{"formula": "HfTaS2Se2", "sg": "Cm", "xc": "DFT-LDA", "N(E) within ~0.4 eV of EF [states/eV per atom]": 0.382}
{"formula": "SrCaAu2Bi2", "sg": "P3m1", "case": "2 + 2 superlattice", "xc": "GGA-PBEsol", "volume [Å^3/atom]": 26.8}
{"formula": "MoIrCo2", "sg": "Ama2", "xc": "SevenNet-0 (machine-learned potential)", "formation energy from the elements [eV atom⁻¹]": -0.17}
{"formula": "orthorhombic IrGa", "sg": "#62", "xc": "r2SCAN meta-GGA", "a-axis lattice constant [angstrom]": 6.134, "b [angstrom]": 2.964, "c lattice constant [angstrom]": 6.532, "mass density [g/cc]": 14.65, "nearest-neighbor distance averaged over all atoms [angstrom]": 2.542, "mean separation ⟨d⟩ between gallium and its 10 closest neighbors [angstrom]": 2.682}
{"formula": "hexagonal TiCuAu", "sg": "#191", "case": "(1,1) superlattice", "xc": "GGA-PBEsol", "formation energy from the elements [eV atom⁻¹]": -0.20}
{"formula": "rhombohedral ordered Ta1.5Nb1.5Pt", "sg": "#155", "case": "(1,1) superlattice", "xc": "PET-MAD-S 1.6 (machine-learned potential)", "formation energy from the elements [eV atom⁻¹]": -0.41}
{"formula": "monoclinic Y2Ir2AlGa2", "sg": "#8", "xc": "MACE-MPA-0 (machine-learned potential)", "bulk modulus B0 [GPa]": 99}
{"formula": "tetragonal Mn2C", "sg": "#140", "xc": "MS-PBEl", "remark": "doubtful: the average over energy may be far from the value at the Fermi level itself, and can even change the other way", "N(E) within ~0.4 eV of EF [states/eV per atom]": 0.876}
{"formula": "CaZnP", "sg": "C2/m", "xc": "HSE06 hybrid DFT", "formation energy from the elements [eV atom⁻¹]": -0.83}
{"formula": "orthorhombic Hf2Zr2C3S", "sg": "#35", "case": "(2,2) superlattice", "xc": "r2SCAN meta-GGA", "volume [Å^3/atom]": 13.9}
{"formula": "BaAg2SbAs", "sg": "I4mm", "case": "3 + 3 superlattice", "xc": "r2SCAN meta-GGA", "mass density [g/cc]": 7.116, "nearest-neighbor distance averaged over all atoms [angstrom]": 2.908, "a-axis lattice constant [angstrom]": 4.666, "c lattice constant [angstrom]": 35.35, "mean separation ⟨d⟩ between antimony and its 5 closest neighbors [angstrom]": 2.874, "mean separation ⟨d⟩ between arsenic and its 5 closest neighbors [angstrom]": 2.724}
{"formula": "hexagonal titanium monoselenide (TiSe)", "sg": "#187", "xc": "GGA-PBEsol", "N(E) within ~0.4 eV of EF [states/eV per atom]": 0.368}
{"formula": "trigonal SnSeS", "sg": "#156", "case": "(2,2) superlattice", "xc": "PBEsol+D3(BJ)", "remark": "doubtful: it relaxed to a cell whose proportions differ from the given one's by over 8%", "volume [Å^3/atom]": 22.5}
{"formula": "tetragonal YGe2", "sg": "#141", "xc": "HSE06 hybrid DFT", "formation energy from the elements [eV atom⁻¹]": -0.57}
{"formula": "Pd3CuIn", "sg": "C2/c", "xc": "GGA-PBEsol", "N(E) within ~0.4 eV of EF [states/eV per atom]": 0.428}
{"formula": "CoNiInBi", "sg": "Pmn21", "xc": "rMGGAC", "N(E) within ~0.4 eV of EF [states/eV per atom]": 0.697}